| Formula | Space group | System | Functional | ΔQ (+2/+1) [amu^½ Å] | Largest shift in atomic position between the relaxed +2 and +1 charge states [Å] |
|---|---|---|---|---|---|
| beta-Si$_3$N$_4$ | P6$_3$/m | Ir$_\text{i}$, spin-polarized, total moment 1 μB at charge state +2 and 2 μB at charge state +1 | r²SCAN | 1.83 | 0.20 |
| monoclinic HfO$_2$ | - | Hg$_\text{Hf}$, spin-polarized, total moment 0 μB at charge state +2 and 1 μB at charge state +1 | DD-r2SCAN | 3.51 | 0.20 |